At the r2SCAN level, L12 PdPt3 shows a total magnetic moment per atom of 0.3 Bohr magnetons per atom.

According to r2SCAN, Sc8CuTe3 [Pm] has a total magnetic moment per atom of 0.0 Bohr magnetons per atom.

At the r2SCAN level, Sr2Co2GaC [Immm] shows a total magnetic moment per atom of 0.0 Bohr magnetons per atom.

According to r2SCAN, MnPd7P2 [I4/mmm] has a total magnetic moment per atom of 0.5 Bohr magnetons per atom.

At the r2SCAN level, ZrFe2Si2 [I4/mmm] shows a total magnetic moment per atom of 0.0 Bohr magnetons per atom.

According to r2SCAN+U, NiCoF4 [Cmmm] has a total magnetic moment per atom of 0.2 Bohr magnetons per atom.

At the r2SCAN+U level, NiCr3(PO4)4 [Pm] shows a total magnetic moment per atom of 0.0 Bohr magnetons per atom.

According to r2SCAN+rVV10, C5H11CuN3O3 [P-1] has a total magnetic moment per atom of 0.0 Bohr magnetons per atom.

According to r2SCAN, Li4CuPu3Se8 [C2/m] has a total magnetic moment per atom of 0.0 Bohr magnetons per atom.

According to r2SCAN, Nb3V2Ge3 [P6_3/mcm] has a total magnetic moment per atom of 0.1 Bohr magnetons per atom.

According to r2SCAN, CuMgF5 [C2/c] has a total magnetic moment per atom of 0.0 Bohr magnetons per atom.

According to r2SCAN, Y2Co2Ge2C [C2/m] has a total magnetic moment per atom of 0.0 Bohr magnetons per atom.

According to r2SCAN+rVV10, RbAcVS4 [P2_1/m] has a total magnetic moment per atom of 0.0 Bohr magnetons per atom.

At the r2SCAN level, Fe4Co2SnSi [P-4m2] shows a total magnetic moment per atom of 1.5 Bohr magnetons per atom.

At the r2SCAN+U level, Li4CrSbO6 [C2] shows a total magnetic moment per atom of 0.0 Bohr magnetons per atom.

According to r2SCAN+U, MnHfO4 [P2/c] has a total magnetic moment per atom of 0.0 Bohr magnetons per atom.

At the r2SCAN+U+rVV10 level, NiFe2Br6Cl2 [P-3] shows a total magnetic moment per atom of 0.7 Bohr magnetons per atom.

According to r2SCAN, Li2BiPuS4 [P2/m] has a total magnetic moment per atom of 0.0 Bohr magnetons per atom.

According to r2SCAN+U, NiTh(PO4)2 [P-3m1] has a total magnetic moment per atom of 0.0 Bohr magnetons per atom.

At the r2SCAN+rVV10 level, Cs2SrNb6Cl18 [R-3] shows a total magnetic moment per atom of 0.0 Bohr magnetons per atom.

At the r2SCAN level, La2Ge [P-62m] shows a total magnetic moment per atom of 0.7 Bohr magnetons per atom.

According to r2SCAN, LaY8 [Fmm2] has a total magnetic moment per atom of 0.2 Bohr magnetons per atom.

At the r2SCAN level, CrRu6Ir2 [C2/m] shows a total magnetic moment per atom of 0.0 Bohr magnetons per atom.

According to r2SCAN, Co2ZnSn [Fm-3m] has a total magnetic moment per atom of 0.0 Bohr magnetons per atom.

According to r2SCAN+rVV10, NiTe2Se2 [C2/m] has a total magnetic moment per atom of 0.1 Bohr magnetons per atom.

At the r2SCAN+rVV10 level, Ba2InTiTe5 [Cmc2_1] shows a total magnetic moment per atom of 0.0 Bohr magnetons per atom.

At the r2SCAN+rVV10 level, Cs3TlNp3Se8 [R-3m] shows a total magnetic moment per atom of 0.0 Bohr magnetons per atom.

At the r2SCAN level, Co2NiSi [Fm-3m] shows a total magnetic moment per atom of 0.8 Bohr magnetons per atom.

According to r2SCAN+rVV10, cobalt monotelluride (CoTe) [P4/nmm] has a total magnetic moment per atom of 0.0 Bohr magnetons per atom.

According to r2SCAN, La2Ni3 [Immm] has a total magnetic moment per atom of 0.0 Bohr magnetons per atom.

At the r2SCAN level, Sc2FeGa3 [P-1] shows a total magnetic moment per atom of 0.0 Bohr magnetons per atom.

According to r2SCAN+U, Li2CaPuCl8 [P-1] has a total magnetic moment per atom of 0.3 Bohr magnetons per atom.